{"formula": "W (tungsten)", "sg": "Pm-3n", "case": "vacancy-trapped helium, lowest-energy W site, He coordinated by 14 W", "xc": "r²SCAN", "shortest He-W distance [Å]": 2.40, "distance of He from the nearest ideal W site (a vacated one) [Å]": 0.00}